tetragonal LaZnIn<sub>5</sub>(100) slab (space group P4/mmm), outermost layer a half-occupied layer of In, subsurface LaZnIn<sub>2</sub> / r²SCAN / work function 4.07 eV
tetragonal Ti<sub>5</sub>Mn<sub>3</sub>(101) slab (space group P4/mmm), outermost layer Mn, subsurface Mn and Ti / r²SCAN / work function 3.73 eV
tetragonal ZrS(101) slab (space group I4<sub>1</sub>md), outermost layer a half-occupied layer of S, subsurface Zr / r²SCAN / work function 3.89 eV
tetragonal Zr<sub>5</sub>Ge<sub>4</sub>(110) slab (space group P4<sub>1</sub>2<sub>1</sub>2), outermost layer Zr<sub>5</sub>Ge<sub>4</sub>, subsurface 2 Ge / r²SCAN / work function 4.23 eV